DFT results

* BeMg₄S₅ in R3m: PET-OMat-S (machine-learned potential) second-order elastic constant C44 16.23 GPa, VRH Poisson's ratio 0.346, polycrystalline longitudinal elastic wave velocity vl 6.434 km s⁻¹, transverse sound velocity vt of the polycrystalline aggregate 3.118 km s⁻¹, Debye temperature (elastic) 376.1 K
* Bi₆SeTe₈ in P3m1: rev-vdW-DF2 (remark: doubtful: the gap is so narrow that the bands may be inverted) electron effective mass m* 0.11 m_e
* YPdCd in P-62m: PBEsol theoretical energy gap 0.00 eV
* Zr2NbFe2 in Immm: PBEsol wavenumber of the lowest-lying optical phonon at the Brillouin zone centre (negative if imaginary) 98.13 cm⁻¹